First-principles data

| compound | functional | remark | activation barrier from reactants adsorbed at infinite separation [eV] |
|---|---|---|---|
| elementary step CCH2CHC* + O* → CCHCHC* + OH* on Ru(0001) | rev-vdW-DF2 | this method missed its lab check | 1.58 |
| the reaction MoO2Br2* + SiH3* → MoO2Br* + SiH3Br* on Mo(111) | RPBE//rev-vdW-DF2 | only an estimate, as no saddle converged | 1.98 |